Compound & Space group & System & Theory & Calculated E_gap [eV] \\
\hline
As2Na4Zn & R-3m & -1.6% biaxial strain in the (0001) plane & r2SCAN0 & 2.11 \\
AlCuRh2 & I4/mmm & on the lattice of Pt2CuAl & HISS & 0.00 \\